Computed values

Formula  Symmetry  Case  Theory  Remark  Result
the gas-phase dissociative ionization e⁻ + YBr2 → YBr + Br⁺ + 2 e⁻  -  -  ωB97M-V//ωB97X-D3(BJ)  not checked against measurements  thermochemical threshold Eth(0 K) 15.88 eV
the gas-phase dissociation IrCp(C2Me2)(CO)⁻ (rearranged) → IrCp(CO)⁻ + MeC≡CMe  -  C2Me2: 2-butyne  ωB97M-V//ωB97X-D3(BJ)  not checked against measurements  E_diss at 0 K 1.05 eV
C at an asymmetric GB (misorientation angle 70°, planes (10 -6 -4 1)/(8 -6 -2 -9)) in Ru (hcp)  -  most stable arrangement found, 7.94 solute atoms per nm²  PBEsol + Landauer transport  the same calculation in r2SCAN missed its lab check on pure metals' clean boundaries; the solute changed the boundary's structure  RA_doped − RA_clean 0.107 fΩ m²; resistance-area product 0.869 fΩ m²; electron reflection coefficient R (mean), (10 -6 -4 1) side incidence 55.0 %; electron reflection coefficient R (mean), (8 -6 -2 -9) side incidence 60.4 %; area-normalized Landauer conductance 0.6640 ×10¹⁵ S/m²
dimerized Si(100)-(2×1) with one terminal Si-Cl bond per dimer atom  -  etch step (*Si)2(*SiCl)SiCl + Br2(g) → (*Si)2SiBrCl + *SiBrCl (Br2 breaking the Si-Si dimer bond), cell area 1.18 nm²  HSE06-D3(BJ)//r²SCAN+rVV10 with a ωB97M-V cluster correction  r2SCAN+rVV10 missed its lab check on barriers; a ligand bridges two atoms, which the equation doesn't show; a lower path may exist  reverse activation energy 1.37 eV
Hf0.5Zr0.5O2:C (Pca2₁, C on 3.12% of cation sites)  -  σ = 0, Zr16Hf15CO64 SQS (one configuration), monodomain, direction 1 = longest axis, direction 3 = +P defined from the fluorite structure  DFT (LDA)  not checked against measurements  stiffness matrix element C11 393 GPa; stiffness matrix element C22 384 GPa; stiffness matrix element C33 383 GPa; stiffness matrix element C23 134 GPa; stiffness matrix element C13 130 GPa; stiffness matrix element C12 157 GPa
In-Ga-Zn oxide (amorphous, 4:1:1 metal atomic ratio)  -  O atom (bonded to 4 In; 3.93 Å from the defect) at interstitial H (charge -1; as H on metal; nearest metals In at 1.9 Å, In at 2.1 Å, In at 2.9 Å, In at 3.0 Å and Zn at 3.4 Å)  HSE06 on r²SCAN geometries  such values missed their lab check; a learned potential made the glass; usually not the lowest form at this charge  ¹⁷O C_Q -2.89 MHz
interlayer of fluorine (6.7 atoms/nm²) sandwiched between two (0001) surfaces of C40-type TaSi2  -  stack order bottom → top, close-packed rows ∥  r²SCAN + Landauer transport  this method missed its lab check on sharp joins of pure metals; an idealized interface  resistance-area product 5.60 fΩ m²; 1 − T̄ (T̄ = mean electron transmission probability) 65.8 %; area-normalized Landauer conductance 0.1175 ×10¹⁵ S/m²
amorphous InGaZnO4 (cooled at 3 K/ps)  -  Ga atom (bonded to 4 O at 1.81 to 1.93 Å), defect-free, quenched sample 2  r²SCAN with semicore states  such values missed their lab check; a learned potential made the glass  ⁷¹Ga quadrupole coupling constant (C_Q) -17.9 MHz
wurtzite ZnO  P63mc  C on O's site, neutral, 2 unpaired electrons, 1e20 defects/cm³  PBEsol (partly with r²SCAN force constants) + T-matrix and Boltzmann transport  the same calculation in r2SCAN missed its lab check; leaves out scattering by the defect's spin or reorientation; the change in the bonds probably reaches beyond the atoms calculated; from a small supercell, whose images affect the defect strongly  average phonon-defect scattering rate at 1.5 THz due to the mass difference only 0.0031 ns⁻¹; average phonon-defect scattering rate at 2 THz due to the mass difference only 0.0095 ns⁻¹; average phonon-defect scattering rate at 3 THz due to the mass difference only 0.074 ns⁻¹; average phonon-defect scattering rate at 4 THz due to the mass difference only 0.062 ns⁻¹
hydroxylated m-ZrO2(-111), bridging OH coverage 4.5 nm⁻²  -  dicarbonyl(methylcyclopentadienyl)(nitrosyl)molybdenum adsorbed, surface cell area 1.33 nm²  transition-state theory on optB88-vdW//r²SCAN+rVV10  not checked against measurements  Arrhenius activation energy of molecular desorption at 250 °C 0.96 eV; base-10 logarithm of the rate constant for desorption of the intact molecule in s⁻¹ at 150 °C 7.4; base-10 logarithm of the rate constant for desorption of the intact molecule in s⁻¹ at 250 °C 9.6; base-10 logarithm of the rate constant for desorption of the intact molecule in s⁻¹ at 350 °C 11.1; base-10 logarithm of the rate constant for desorption of the intact molecule in s⁻¹ at 450 °C 12.1
gas-phase ion-pair formation e⁻ + InMe2(NHMe) → InMe2⁻ + NHMe⁺ (rearranged) + e⁻  -  -  PBE0-D3(BJ)//ωB97X-D3(BJ)  not checked against measurements  thermochemical threshold Eth(0 K) 7.73 eV
hydroxylated α-cristobalite SiO2(101) (single silanols, 4.9 OH/nm²)  -  Hf atom (in Cl3GaHHfO2; bonded to O and 3 Cl, and to O of the surface) of the adsorbed product of the step Ga-O-H* + HfCl4 → Ga-O-HfCl3* + HCl (earlier: GaMe3 binds at O-H and loses Me as CH4, then H2O replaces the grafted group's Me with OH, releasing CH4 (twice)), adsorbed at a surface density of 0.61 × 10¹⁴ per cm²  HSE06 ΔSCF on r²SCAN+rVV10 geometries  not checked against measurements; the product may have lower forms; less sure for a transition metal in a compound  EB(Hf 4f7/2) − EB(Hf 4f7/2 of Hf bonded to 4 Cl in gas-phase HfCl4) -1.63 eV